First-principles data

When a shorted capacitor of polar (Pca21) HfO2 (001) between W(110) electrodes (8 cation planes thick, bcc W strained to fit the film, abrupt single-domain model, polarization counted from cubic fluorite, with 1/2 H added for each outermost cation at its top interface, polarized toward the top interface) is calculated with TASK on r2SCAN+rVV10 geometries (remark: not checked against measurements), the electron barrier shift ΔΦe at the upper interface (nonstoichiometric minus stoichiometric) is -0.18 eV.